r²SCAN gives PtRh3Sr2As4 (P-4m2, no. 115) an imaginary dielectric function ε_2 (interband only) at 3 eV of 6.5 and an imaginary dielectric function ε_2 (interband only) at 5 eV of 7.3.

HSE gives Ca4PS2Br (P2/m, no. 10) a computed direct band gap of 1.52 eV and a computed fundamental gap including spin–orbit effects of 1.52 eV.